{"compound": "interstitial H near the interface of GeO2 on Ge(110)", "system": "2.4 Å into the Ge from interface 2, bonded to 2 Ge at charge +1, bonded to 1 Ge at charge -1", "method": "DFT (r2SCAN)", "remark": "one site in one model; one charge is only metastable; the same calculation in HSE06 missed its lab check", "Fermi energy relative to the Ge VBM at which charge states +1 and 0 are equally stable [eV]": 0.50, "Fermi energy relative to the Ge VBM at which charge states +1 and -1 are equally stable [eV]": 0.27}
{"compound": "H interstitial near the Al2O3–Ge(001) interface", "system": "6.8 Å into the Ge from interface 2, the lower (001) face of Ge against Al2O3, bonded to 2 Ge at charge +1, bonded to 1 Ge at charge -1", "method": "hybrid DFT (HSE06)", "remark": "one site in one model; this method missed its lab check", "Fermi energy relative to the Ge VBM at which charge states +1 and -1 are equally stable [eV]": 0.35, "trap depth below the Ge conduction band, +1/-1 transition [eV]": 0.31, "Fermi level above the amorphous Al2O3 VBM at which charge states +1 and -1 have equal formation energy [eV]": 2.60, "energy from the +1/-1 transition level up to the amorphous Al2O3 CBM [eV]": 2.83}
{"compound": "interstitial H near the interface of pseudomorphic Ge on Si(001)", "system": "4.1 Å into the Si from interface 1, bonded to 2 Si at charge +1, bonded to 1 Si at charge -1", "method": "HISS", "remark": "one site in one model; its depth differs with its charge; the same calculation in HSE06 missed its lab check", "Fermi energy relative to the Ge VBM at which charge states +1 and -1 are equally stable [eV]": 0.04}
{"compound": "Ge dangling bond (backed by three Ge) with added OH near the HfO2/Ge(001) interface", "system": "0.6 Å into the Ge from interface 2, the lower (001) face of Ge against HfO2", "method": "TASK", "remark": "one site in one model; one charge is only metastable; a lower structure may be missing; the passivant also bonds to other atoms; a nearby site is lower; a lower state of another sort isn't counted; its depth differs with its charge; the same calculation in HSE06 missed its lab check", "Fermi energy relative to the Ge VBM at which charge states 0 and -1 are equally stable [eV]": 1.85}